DFT results

rutile modification of TiO2, (100) film at 0% biaxial strain, space group P42/mnm, the ideal rutile cell's axes, single domain at 0 K and fixed strain by LDA (remark: the same calculation in r2SCAN+rVV10 missed its lab check; undoped rutile TiO2 comes out much too soft) => through-thickness large-signal dielectric constant κ for a ±1 MV/cm field swing 176, P(1 MV/cm) − P(0) along the film normal 15.52 μC/cm², dielectric energy storage density under a field of 1 MV/cm perpendicular to the film 7.35 J/cm³
hydroxylated α-Al2O3(0001), with 15.3 bridging OH per nm², surface O atom (bonded to H and 2 Al, and to Zr of the adsorbate; donating 2 H bonds to O; level with the adsorbate-free surface's top heavy atom; one of 3 alike) beside intact adsorbed ZrCl4, coverage 0.73 per nm² by r2SCAN ΔSCF on r2SCAN+rVV10 geometries (remark: its lab check passed, but had no case like this) => O 1s XPS binding energy referred to the vacuum level of the surface before adsorption and calibrated to a single measured peak 536.08 eV, O 1s binding energy shift relative to the substrate peak 1.84 eV, O 1s CLS in the initial-state approximation, relative to the substrate peak 1.50 eV, relaxation contribution to the O 1s chemical shift with respect to the substrate peak 0.34 eV
magnesium oxide (MgO) (No. 225), Va_Mg-F_O pair, charge-state-specific ground-state geometry by HSE06 (remark: not checked against measurements) => relaxation volume of the defect with charge 0 2.0 Å^3
Si(100)-2×1 fully covered by F-Si-Si-F dimers, recoil ejection of SiF from the surface, kick 25° from the outward normal at a random open azimuth to the group SiF as a whole, which has 3 Si-Si bonds to the surface and whose Si lies 1.51 Å below the highest atom, 1.18 nm² cell at 0 K, one trajectory after a recoil of 8.762 eV by r2SCAN molecular dynamics => perpendicular kinetic energy E_⊥ of SiF at 10.4 fs 6.16 eV, perpendicular kinetic energy E_⊥ of SiF at 20.09 fs 4.40 eV, perpendicular kinetic energy E_⊥ of SiF at 33.67 fs 2.64 eV, perpendicular kinetic energy E_⊥ of SiF at 52.88 fs 1.70 eV, perpendicular kinetic energy E_⊥ of SiF at 70.94 fs 1.22 eV, perpendicular kinetic energy E_⊥ of SiF at 95.08 fs 0.86 eV
4H-SiC, Va_C-P_C pair, 4H polytype, charge +2, spin 1/2, on the quasi-cubic site of C and the quasi-cubic site of C, about C1 symmetry, nucleus: P with 4 Si at 2.16 to 2.21 Å, part of the defect, 3.56 Å from the atom with the most spin by PBEsol on HSE06 geometries => ∫(ρ↑ − ρ↓) dV over the atom's Voronoi cell 0.008 electrons
H2S adsorption complex on clean Cu(100), intact molecule, surface coverage 0.99 nm^-2 by RPBE => shortest S-Cu bond length between adsorbate and surface 2.50 angstrom
zinc-blende InSb (No. 216), Ge_Sb, each chemical potential set to the energy per atom of the pure element by rev-vdW-DF2 with HSE06 band edges (remark: an unsure finite-size correction; not checked against measurements) => formation energy for E_F in the middle of the band gap 0.61 eV, lowest-formation-energy charge state at midgap -1 e
parallel heterobilayer of PtSe2 on HfSe2 with AbC AbC stacking, bottom-up stacking notation, uppercase anions, strained into a commensurate 1×1 cell by rev-vdW-DF2 (remark: not checked against measurements) => valence band edge E_v relative to the vacuum above the top surface -5.714 eV, CBM energy referenced to the top-surface vacuum level -5.285 eV